{"formula": "YMnFeSi2", "sg": "I-4m2", "xc": "DFT (r2SCAN)", "bulk modulus B_0 [GPa]": 107}
{"formula": "KCu₃Ni₃Sc(P₂O₇)₄", "sg": "P1", "xc": "r²SCAN+U", "bulk modulus B_0 [GPa]": 122}
{"formula": "RhGe", "sg": "P21/c", "xc": "DFT (r2SCAN)", "bulk modulus B_0 [GPa]": 166}
{"formula": "NaB₅C", "sg": "P4mm", "xc": "DFT (r2SCAN)", "bulk modulus B_0 [GPa]": 157}
{"formula": "KBa3CdAsS3", "sg": "R3m", "xc": "DFT (r2SCAN)", "bulk modulus B_0 [GPa]": 31}
{"formula": "La2PbBi", "sg": "Pmmn", "xc": "r²SCAN+rVV10", "bulk modulus B_0 [GPa]": 54}
{"formula": "Zr₂PdPt₆Au", "sg": "C2/m", "xc": "DFT-PBEsol", "bulk modulus B_0 [GPa]": 234}
{"formula": "In₂Ti₈N₇", "sg": "P6̄m2", "xc": "DFT (LDA)", "bulk modulus B_0 [GPa]": 225}
{"formula": "La₄Sn₂NF", "sg": "Pmn2₁", "xc": "DFT (r2SCAN)", "bulk modulus B_0 [GPa]": 41}
{"formula": "LuNi₃Rh₃As₄", "sg": "P6̄m2", "xc": "DFT (r2SCAN)", "bulk modulus B_0 [GPa]": 179}
{"formula": "Sn₅Se₄", "sg": "P2₁/c", "xc": "r²SCAN+rVV10", "bulk modulus B_0 [GPa]": 28}
{"formula": "Ag₂HfI₂Cl₄", "sg": "P2/c", "xc": "r²SCAN+rVV10", "bulk modulus B_0 [GPa]": 13}